Computed values

amorphous indium zinc oxide with an atomic In:Zn ratio of 2:1, O atom (neighbours In at 2.06 Å (which has 5 O), In at 2.09 Å (6 O), In at 2.15 Å (6 O)), defect-free, quenched sample 7 by r2SCAN ΔSCF (remark: not checked against measurements; a learned potential made the glass) -> O 1s binding energy relative to the average for oxygen in the defect-free film -0.14 eV
I loss from adsorbed Mo(NH2)I4 to give Mo(NH2)I3* and I* on β-Mo2N(001) with Mo/N termination by harmonic transition-state theory on rev-vdW-DF2 (remark: this method missed its lab check on barriers; close to its periodic image, so may depend on the cell's size; no saddle, as the path falls straight to the products) -> log10 of the rate constant of the forward reaction in s⁻¹ at 200 °C 11.5, log10 of the rate constant of the forward reaction in s⁻¹ at 300 °C 11.8, log10 of the rate constant of the forward reaction in s⁻¹ at 400 °C 11.9